NbBr3Cl (C2/m) / r2SCAN + spin-orbit coupling / SOC-induced valence-band spin splitting: 0.00 meV / valence-band spin-splitting coefficient α: 0.00 eV Å / magnitude of the conduction-band spin splitting: 0.00 meV / conduction-band spin-splitting coefficient α: 0.00 eV Å